First-principles data

gaseous NbF2Cl3⁺, doublet, cation of: trichlorodifluoroniobium
functional: ωB97X-D3(BJ)
Hirshfeld charge on Nb: 1.02 e
charge on each fluorine atom by Hirshfeld partitioning: -0.14 e
least positive chlorine partial atomic charge (Hirshfeld): 0.06 e
highest q_Hirshfeld among the Cl atoms: 0.10 e
unpaired spin population on niobium from Hirshfeld analysis: 0.00
Hirshfeld spin population ρ_spin of each F: 0.00

gaseous Nb(NH2)4⁺, singlet, cation of: tetraamidoniobium
functional: ωB97X-D3(BJ)
Hirshfeld charge on Nb: 1.04 e
stockholder (Hirshfeld) charge on each amido group: -0.01 e

gaseous NbF3Cl2, name: dichlorotrifluoroniobium
functional: ωB97X-D3(BJ)
Hirshfeld charge on Nb: 0.96 e
least positive fluorine partial atomic charge (Hirshfeld): -0.25 e
highest q_Hirshfeld among the F atoms: -0.21 e
charge on each chlorine atom by Hirshfeld partitioning: -0.13 e

gaseous NbF4⁺, singlet, cation of: niobium tetrafluoride
functional: ωB97X-D3(BJ)
Hirshfeld charge on Nb: 1.46 e
charge on each fluorine atom by Hirshfeld partitioning: -0.12 e

gaseous Nb(NtBu)(NEt2)2⁺, singlet, rearranged, cation of: (tert-butylimido)bis(diethylamido)niobium
functional: ωB97X-D3(BJ)
Hirshfeld charge on Nb: 0.84 e

gaseous NbMe2⁺, triplet, cation of: dimethylniobium
functional: ωB97X-D3(BJ)
Hirshfeld charge on Nb: 1.01 e
sum of Hirshfeld atomic charges within each CH3 ligand: 0.00 e
unpaired spin population on niobium from Hirshfeld analysis: 1.91
Hirshfeld spin density on each methyl ligand: 0.04

gaseous Nb(OMe)3, name: trimethoxoniobium
functional: ωB97X-D3(BJ)
Hirshfeld charge on Nb: 0.52 e
net charge of each methoxo ligand from Hirshfeld analysis: -0.17 e

gaseous Nb(NMe2)2⁺, triplet, cation of: bis(dimethylamido)niobium
functional: ωB97X-D3(BJ)
Hirshfeld charge on Nb: 0.76 e
Hirshfeld charge on each NMe2 ligand: 0.12 e
unpaired spin population on niobium from Hirshfeld analysis: 1.92
ρ_spin(Hirshfeld) per NMe₂ ligand: 0.04

gaseous NbBr5, name: niobium pentabromide
functional: ωB97X-D3(BJ)
Hirshfeld charge on Nb: 0.61 e
least positive bromine partial atomic charge (Hirshfeld): -0.16 e
highest q_Hirshfeld among the Br atoms: -0.10 e

gaseous NbOCl⁺, doublet, cation of: chlorooxoniobium
functional: ωB97X-D3(BJ)
Hirshfeld charge on Nb: 1.27 e
Hirshfeld charge on O: -0.24 e
Hirshfeld charge on Cl: -0.03 e
unpaired spin population on niobium from Hirshfeld analysis: 0.99
unpaired spin population on oxygen from Hirshfeld analysis: -0.02
unpaired spin population on chlorine from Hirshfeld analysis: 0.04

gaseous Nb(SH), name: (sulfanyl)niobium
functional: ωB97X-D3(BJ)
Hirshfeld charge on Nb: 0.23 e
Hirshfeld partial charge of the hydrosulfido ligand: -0.23 e
unpaired spin population on niobium from Hirshfeld analysis: 3.90
Hirshfeld spin population on the sulfanyl ligand: 0.09

gaseous NbI⁻, sextet, anion of: niobium monoiodide
functional: ωB97X-D3(BJ)
remark: a ground state's spin is unsure
Hirshfeld charge on Nb: -0.50 e
Hirshfeld charge on I: -0.50 e
unpaired spin population on niobium from Hirshfeld analysis: 4.85
unpaired spin population on iodine from Hirshfeld analysis: 0.15